Simulation summary

* amorphous AlOF model, reaction Al* + 3 F* + 3 H2(g) → Al vacancy + AlH3(g) + 3 HF(g) at a top Al atom (originally bonded to 4 F and 2 O), with surface reconstruction, 1.39 nm² surface cell: HSE06-D3(BJ)//r2SCAN+rVV10 (remark: r2SCAN+rVV10 missed its lab check on which materials etch; one site of one small amorphous model) energy of the overall reaction per atom removed 10.09 eV
* AlF3 bulk (R-3c), etch reaction AlF3(s) + 3 H2(g) → AlH3(g) + 3 HF(g): rev-vdW-DF2//r2SCAN+rVV10 (remark: only r2SCAN+rVV10 has a lab check's verdict) energy of the overall reaction per atom removed 7.94 eV